We ran GGA-PBEsol on tetragonal Ba2ClGaO3 (P4/nmm, tetragonal) and found that its elastic constant C13 is 41.06 GPa, its elastic constant C33 is 81.22 GPa, its elastic constant C44 is 33.44 GPa, its Poisson's ratio (Hill average) is 0.274, its longitudinal speed of sound in a polycrystal is 4.502 km/s and its transverse speed of sound in a polycrystal is 2.513 km/s.
When tetragonal HfNNb2 (P4/nmm, tetragonal) is calculated with TM, the formation energy is -0.89 eV per atom.
When rhombohedral Cu2Si (R-3m, rhombohedral) is calculated with MACE-MPA-0 (machine-learned potential), the lowest optical phonon at the zone centre (negative if imaginary) is 40.89 cm⁻¹.
We ran r²SCAN on cubic CoGaGeRu (F-43m, cubic) and found that its lattice constant a is 5.880 Å, its density is 9.880 g/cm³ and its mean distance to the nearest neighbour is 2.546 Å.